Computed values

According to GGA-PBEsol, Mo2FeCoIr4 (Pmmm) (2 + 2 superlattice) has a formation energy of -0.2 eV per atom.
According to vdW-DF-cx, NbIr3 (Pm-3m) has a density of states within about 0.4 eV of the Fermi level of 0.440 states/eV per atom.
At the PET-OMat-S (machine-learned potential) level, W2IrPt5 (Amm2) shows a formation energy of -0.2 eV per atom.
According to optB86b-vdW, IrGe (Pnma) has a density of states within about 0.4 eV of the Fermi level of 0.528 states/eV per atom.
At the PET-OMat-S (machine-learned potential) level, La2PdPtGa2N2 (P-4m2) (1 + 1 superlattice) shows a bulk modulus of 113 GPa.
At the r2SCAN+D3(BJ) level, Cd2ScN (R-3m) shows a volume of 18 Å³ per atom.
According to HSE, Cd4MgHgSe4Te2 (Pmm2) (1 + 1 superlattice) has a mean distance from Mg to its 4 nearest neighbours of 2.689 Å.
According to HSE, NaLiCa2Cl6 (R3) (1 + 1 superlattice) has a formation energy of -2.3 eV per atom.
At the PET-OMat-S (machine-learned potential) level, Ca2Pd2Ga (Fdd2) shows an elastic Debye temperature of 246.9 K.
According to LDA, Ti2CoSb (P21/m) has a density of states within about 0.4 eV of the Fermi level of 0.884 states/eV per atom.
At the TPSS level, Ag4Au2InSn (P3m1) (1 + 1 superlattice) shows a density of states within about 0.4 eV of the Fermi level of 0.290 states/eV per atom.
At the GGA-PBEsol level, Ca2Co2SnSi (P21/m) (2 + 2 superlattice) shows a mean distance from Si to its 4 nearest neighbours of 2.271 Å and a mean distance from Sn to its 4 nearest neighbours of 2.547 Å.
According to SevenNet-0 (machine-learned potential), BaSrGaNbO6 (F-43m) (1 + 1 superlattice) has an elastic Debye temperature of 493.5 K.
According to r2SCAN+rVV10, MnGaB (C2/m) has a volume of 10 Å³ per atom.
According to SOGGA, Al2Te3 (I41md) has a hole mass (harmonic mean over directions) of 0.352 m_e and a median energy of the optical transitions of 4.394 eV.
At the GGA-PBEsol level, La2CuAuIn2Ga4 (Pmm2) (2 + 2 superlattice) shows a volume of 21 Å³ per atom.